Computed values

compound & space group & system & theory & remark & result \\
\hline
the gas-phase reaction Al(CH2CHCH2)(N(CH3)2)2 → Al(CH2CHCH)(N(CH3)2) + HN(CH3)2 & - & - & RPBE//PBE0-D3(BJ) & the same calculation in ωB97M-V missed its lab check on main-group barriers & ΔH‡ at 298 K for one step 144.3 kJ mol⁻¹ \\
a free-standing (11-20) film of 10 cation layers cut from wurtzite (P63mc) GaN & - & with 3 H2O taken up on each face per 29 Å² cell & PBEsol on r²SCAN+rVV10 geometries & not checked against measurements; some molecules are loosely bound and turn easily; sensitive to the arrangement of H & vacuum-level difference ΔE$_{vac}$ between the two sides (absolute value) 0.12 eV \\
H_i in a-In-Zn-O (In:Zn = 1:3) & - & 153-atom supercell, sample 1 & DD-PBE0 + transition-state theory with r²SCAN prefactors & a learned potential made the glass; the activation energy is too high, to judge by measurements & log10(D [cm²/s]) (q = +1, T = 100 °C) -16.7; log10(D [cm²/s]) (q = +1, T = 200 °C) -13.4; log10(D [cm²/s]) (q = +1, T = 300 °C) -11.3; log10(D [cm²/s]) (q = +1, T = 400 °C) -9.9 \\
MoONCl$_2$* on the Mo/N-terminated β-Mo$_2$N(001) surface & - & - & rev-vdW-DF2 & - & d(Mo–O) in the adsorbate 1.92 Å \\
otherwise clean Si(001)-2×1, with its top layer of Ge & - & reaction AsH* → As* + H* (decomposition of an adsorbed fragment; the group's H moves to a surface Ge atom that is two bonds from its site) bridging the two atoms of one dimer (Ge and Ge), 2.36 nm² cell & r²SCAN+rVV10 & - & zero-point correction to the activation barrier -0.07 eV; zero-point correction to the reaction energy 0.00 eV \\
gas-phase ligand exchange between InF$_3$ and BH$_3$ to form InHF$_2$ and BH$_2$F & - & - & ωB97M-V//ωB97X-D3(BJ) & not checked against measurements & enthalpy of reaction at 298 K -136.0 kJ mol⁻¹; ΔG of reaction at 100 °C and 1 bar -142.5 kJ mol⁻¹; ΔG of reaction at 200 °C and 1 bar -144.4 kJ mol⁻¹; ΔG of reaction at 300 °C and 1 bar -146.2 kJ mol⁻¹; ΔG of reaction at 400 °C and 1 bar -148.1 kJ mol⁻¹ \\
Y-doped polar orthorhombic Hf$_{0.5}$Zr$_{0.5}$O$_2$ (Pca2₁) with Y on 6.25% of cation sites and charge-compensating vacancies on 1.56% of O sites & - & (111) film, -2% biaxial strain, Hf$_{15}$Zr$_{15}$Y$_2$O$_{63}$ SQS cell, single domain, axis 1 = long axis, axis 3 ∥ P (fluorite reference) & PBEsol & not checked against measurements & out-of-plane d$_{33}$,f of a substrate-clamped film -3.28 pm/V \\
vacuum-separated HfO$_2$ (010) slab containing 6 cation layers and constructed from the monoclinic structure (space group P21/c) & - & NH-for-O exchange at a coverage of 1 per 26 Å² on each surface & LDA on r²SCAN+rVV10 geometries & not checked against measurements; sensitive to the arrangement of H & vacuum-level difference ΔE$_{vac}$ between the two sides (absolute value) 0.00 eV \\
W(110) with a terrace Br coverage of 3.5 nm⁻² & - & etch step *WBr + *Br → WBr2(g) (the W is an adatom, and takes Br from the terrace), A = 1.13 nm² per surface cell & r²SCAN+rVV10 & the open-shell product is less sure & ΔZPE for the step to the separated products -0.03 eV \\
a shorted capacitor of wurtzite Al0.67Sc0.33N (0001) on Ti-ended TiN(111) and under Al(111) & - & 8 cation planes thick, ordered alloy with zigzag chains of the rarer cation, rock-salt TiN and fcc Al strained to fit the film, abrupt single-domain model, polarized toward the top interface & LDA on r²SCAN+rVV10 geometries & not checked against measurements; the bottom electrode is strained by up to 5.6% & electric field in the film perpendicular to the interfaces (positive in the polarisation direction) 1.9 MV/cm \\
amorphous multicomponent oxide with In, Ga and Zn cations in a mole ratio of 2:1:2 & - & O atom (bonded to 1 In, 1 Ga and 1 Zn; to 2 In, 1 Ga and 1 Zn without the defect; 2.86 Å from the defect) at an O vacancy holding two H (charge 0; as two H on metals; the missing O was bonded to 2 In, 1 Ga and 1 Zn; nearest metals Zn at 1.9 Å, In at 2.2 Å, Ga at 2.3 Å, In at 2.6 Å and Zn at 3.1 Å) & HSE06 on r²SCAN geometries & such values missed their lab check; a learned potential made the glass; includes a lasting rearrangement of the glass & ¹⁷O C_Q -2.28 MHz \\
2H-WS2 & P63/mmc & interstitial F, in the growth that favours it most, with chemical potentials relative to the elements of -2.94 eV for F & r²SCAN+rVV10 with HSE06 band edges + a hydrogenic model with r²SCAN's band mass & a lower state may be missing; not checked against measurements & formation energy in the 0 charge state with the Fermi level at the valence band maximum 2.60 eV \\
NiAl(110) slab with one Ru atom substituted at the Ni site 2.1 Å below its Al/Ni-terminated surface & - & - & RPBE on rescaled rev-vdW-DF2 geometries & the same calculation in rev-vdW-DF2 missed its lab check on pure metals & E$_f$(Ru_Ni) vs. solid Ru and FM bulk Ni 0.06 eV; ΔE$_{seg}$ (this site minus the equivalent site at 4.2 Å depth) 0.12 eV \\
cubic Laves phase ZrNi$_2$ & - & DFT-r2SCAN optimised crystal structure & r²SCAN + Boltzmann transport with a constant relaxation time & this method missed its lab check on Hall coefficients for a constant mean free path; the lattice has imaginary phonons at 295 K in one or more functionals; the mean Hall coefficient's sign depends on the scattering that is assumed & ordinary R$_H$ at 295 K (low-field limit, negative if electron-like) 2.29 ×10⁻¹⁰ m³/C \\
pristine ruthenium (0001) substrate & - & C atom (bonded to 3 H and N; one of 2 alike) of intact adsorbed 1,3-dimethylimidazol-2-ylidene, adsorbate coverage of 0.99 per nm² & r²SCAN+rVV10 & - & smallest bond length d(C–H) 1.09 Å; longest C–H bond length 1.10 Å; bond length d(C-N) 1.46 Å; height above the topmost non-hydrogen atom of the adsorbate-free surface 2.9 Å \\
single gas-phase pair of neutral P and Ba atoms & - & most stable electronic state found, E = 0 for the dissociated atoms & scalar-relativistic Hartree-Fock & not checked against measurements & interaction potential at an internuclear distance of 0.25 Å 8720.3 eV; interaction potential at an internuclear distance of 0.3 Å 5806.4 eV; interaction potential at an internuclear distance of 0.35 Å 3935.0 eV; interaction potential at an internuclear distance of 0.4 Å 2758.0 eV; interaction potential at an internuclear distance of 0.45 Å 2005.4 eV; interaction potential at an internuclear distance of 0.5 Å 1506.4 eV \\
Pca2₁ HfO$_2$ with 12.5% Sc on cation sites and 6.25% F on anion sites & - & fully relaxed (zero stress), one Hf$_{28}$Sc$_4$O$_{60}$F$_4$ SQS realization, single ferroelectric domain, Voigt axes 1 ∥ long lattice vector and 3 ∥ P counted from fluorite & r²SCAN+rVV10 & - & clamped-ion piezoelectric coefficient e33 0.56 C/m2; e33, ionic part -1.74 C/m2; C33 (clamped-ion) 437 GPa \\
low-density amorphous InGaZnO$_4$ (5.53 g/cm³) & - & O atom (bonded to 1 Ga and 2 Zn; to 1 Ga and 3 Zn without the defect; 2.85 Å from the defect) at an O vacancy (charge 0; the missing O was bonded to 1 Ga and 3 Zn; nearest metals Zn at 1.7 Å, Ga at 1.8 Å, Zn at 2.2 Å, Zn at 3.3 Å and Zn at 3.5 Å) & LAK on r²SCAN geometries & such values missed their lab check; a learned potential made the glass & ¹⁷O C_Q 4.03 MHz \\
amorphous MoO$_3$ with 4.1 OH/nm² (model of the native oxide on Mo) & - & reaction C6H6N* + H* → aniline at a full inhibitor layer of aniline (bound by aniline + OH* → C6H6N* + H2O; 2.7 per nm²), slab cell with a surface area of 1.46 nm² & transition-state theory on optB88-vdW//r²SCAN+rVV10 & r2SCAN+rVV10 missed its lab check on layers' densities and losses; from a constrained structure, not a true saddle; one patch of a glass that a learned potential made; with estimated vibrations & Arrhenius activation energy of the forward reaction at 250 °C 0.65 eV; log10 of the forward reaction rate constant in s⁻¹, T = 250 °C 7.2 \\
α-Al2O3 & R-3c & interstitial Co, net spin 1 μB at charge 0 and 0 μB at charge -1 & r2SCAN & one charge is never the lowest (negative U); a lower electronic state was found; such values missed their lab check & Franck–Condon relaxation energy in charge state 0 after a vertical transition from charge state -1 1.80 eV; Huang–Rhys factor S for relaxation in charge state 0 from the geometry of charge state -1 50; 1D effective phonon energy ħΩ, charge 0, 0/-1 CCD 30 meV; Franck–Condon relaxation energy in charge state -1 after a vertical transition from charge state 0 1.98 eV; Huang–Rhys factor S for relaxation in charge state -1 from the geometry of charge state 0 51; 1D effective phonon energy ħΩ, charge -1, 0/-1 CCD 33 meV \\
Cl-terminated Si(100)-(2×1), one Cl per dimer atom & - & etch step (*Si)2(*SiCl)Si• + BCl3(g) → (*Si)2(*SiCl)SiCl + BCl2(g) (the dangling bond taking Cl from BCl3), A = 1.18 nm² per surface cell & HSE06-D3(BJ)//r²SCAN+rVV10 & this method missed its lab check on barriers; semilocal DFT tends to lower or remove radicals' barriers & intrinsic activation energy (relative to the adsorbed reactant) 1.15 eV; TS energy relative to separated reactants 0.77 eV; backward barrier from the adsorbed product state 0.13 eV; overall activation energy with desorption included, taken as the largest climb from any state to a later one 1.29 eV \\
glassy Ga$_2$O$_3$ & - & O atom (neighbours Ga at 1.83 Å (which has 4 O), Ga at 1.87 Å (5 O), Ga at 2.19 Å (5 O)), defect-free quenched configuration #3, spectral broadening 1 eV, measured ZnO peak used as the energy calibration standard & r²SCAN with half a core hole & not checked against measurements; a learned potential made the glass & O K-edge XANES peak height (absolute cross section, peak 1 of 5) 1.12 Mb; peak absorption cross section at the oxygen K edge (2nd peak out of 5) 0.88 Mb; oxygen K-edge X-ray absorption cross section at peak 3 of 5 0.63 Mb; cross section at the 4th of 5 maxima in the O K-edge XANES 0.54 Mb; cross section at the 5th of 5 maxima in the O K-edge XANES 0.55 Mb \\
pristine molybdenum (110) substrate & - & surface Mo atom (bonded to 10 Mo, and to Cl of the adsorbate; level with the adsorbate-free surface's top heavy atom; one of 2 alike) beside intact adsorbed AlCl3, adsorbate coverage of 0.89 per nm² & r²SCAN ΔSCF on r²SCAN+rVV10 geometries & its lab check passed, but had no case like this; at best metastable, as a reacted form is lower & Mo 3d5/2 BE (vs. E$_F$, one-point calibration to experiment) 227.75 eV; ΔBE(Mo 3d5/2) vs. the substrate peak -0.15 eV; initial-state Mo 3d5/2 chemical shift referenced to the substrate signal -0.01 eV; final-state relaxation term in BE(Mo 3d5/2) − BE(substrate Mo 3d5/2) -0.14 eV \\
clean CoSi$_2$(111) with the surface stacking sequence Si/Co/Si & - & surface Si atom (bonded to 3 Co, and to N and Si of the adsorbate; 0.2 Å above the adsorbate-free surface's top heavy atom) beside reacted SiH3(NiPr2) (split into C6H16NSi (on Co and Si) and H (on Co and Si)), adsorbate coverage of 0.91 per nm² & r²SCAN ΔSCF on r²SCAN+rVV10 geometries & its lab check passed, but had no case like this; other products may be lower & Si 2p3/2 BE (vs. E$_F$, one-point calibration to experiment) 99.37 eV; ΔBE(Si 2p3/2) vs. the substrate peak -0.02 eV; initial-state Si 2p3/2 chemical shift referenced to the substrate signal 0.16 eV; final-state relaxation term in BE(Si 2p3/2) − BE(substrate Si 2p3/2) -0.18 eV \\
P4mm BaTiO$_3$(001) slab between two RuO$_2$-terminated SrRuO$_3$(001) electrodes held at the same potential & - & 17 cation planes thick, ending in BaO, cubic perovskite SrRuO3 strained to fit the film, abrupt single-domain model, with Pb in place of all the outermost cations at its top interface & PBEsol on r²SCAN+rVV10 geometries & not checked against measurements; sensitive to spin; a band edge may be pinned at the Fermi level; a band edge is near the Fermi level in r2SCAN+rVV10, so carriers may spill into the film; such voltages were far off in lab checks, mostly with the wrong sign & built-in voltage (Φ$_{Bn}$,top − Φ$_{Bn}$,bottom)/q at D = 0 -0.06 V \\
gaseous ZrF3(OH) & - & name: trifluoro(hydroxo)zirconium & binary-encounter-Bethe (BEB) theory on Hartree-Fock orbitals with an ωB97M-V threshold & not checked against measurements; Hartree-Fock's electronic state may differ from DFT's & maximum of the total ionization cross section σ$_{ion}$(E) for electron collisions 7.93 Å²; electron energy at the ionization cross section maximum 114 eV \\
wurtzite BeO & P6$_3$mc, hexagonal & $\mathrm{In_{Be}}$ defect & G0W0 from r²SCAN + r²SCAN relaxation energies & an unsure finite-size correction; the host's gap may be too narrow; not converged with the cell's size; not checked against measurements & (−/3−) defect level above the top of the valence band 9.98 eV \\
cyclo[CCH$_2$CHCHCHCHCH$_2$CH] adsorbate on the Al-terminated θ-CuAl$_2$(001) facet & - & - & rev-vdW-DF2 & - & nearest surface Al distance from adsorbate C 2.02 Å; d$_{max}$(C-C) within the adsorbate 1.56 Å \\
α-cristobalite SiO2(101) with 4.9 single silanols per nm² & - & etch step (*O)3GeF + HF(g) → (*O)2GeF2 + *OH (HF breaking the Ge-O back bond; Ge in place of the reacting Si atom), 1.63 nm² cell & rev-vdW-DF2//r²SCAN+rVV10 & r2SCAN+rVV10 missed its lab check on barriers; a lower path may exist & energy barrier from the adsorbed reactants to the transition state 1.32 eV; barrier height relative to the separated reactants 0.70 eV; backward barrier 0.87 eV \\
Cu(111) with adsorbed Co(CO)$_3$(NO) and no other surface species or termination layer & - & 1.14 intact molecules per nm² & rev-vdW-DF2 & - & minimum Co-Cu distance between adsorbate Co and surface Cu 2.51 Å \\
amorphous In-Ga-Zn oxide (In:Ga:Zn = 2:1:1) & - & Zn atom (bonded to 4 O; 3.43 Å from the defect) at an O vacancy holding one H (charge -1; as H on metal; the missing O was bonded to 3 In and 1 Zn; nearest metals Zn at 1.8 Å, In at 2.2 Å, In at 2.7 Å, In at 2.8 Å and In at 3.4 Å) & r2SCAN & such values missed their lab check; a learned potential made the glass; it may ionize in a larger cell; metals trap two of the electrons, and in HSE06 such forms are almost never as stable as charge +1 & ⁶⁷Zn NQCC (C_Q) 24.9 MHz; quadrupolar asymmetry parameter η$_Q$ 0.52 \\
α-PbO$_2$-structured TiO$_2$ with 2 Ti replaced by Y and 2 O replaced by F in a cell of 8 formula units & - & lowest arrangement found, stress-free, space group Cc & r²SCAN+rVV10 & not checked against measurements; the α-PbO2-type cell is partly reconstructed; the α-PbO2-type cell's phonons weren't tested & shortest lattice parameter 4.687 Å; intermediate unit-cell dimension 5.117 Å; longest lattice parameter 5.513 Å; V$_f$.u. 33.01 Å^3; maximum ionic displacement relative to the ideal sites 0.64 Å \\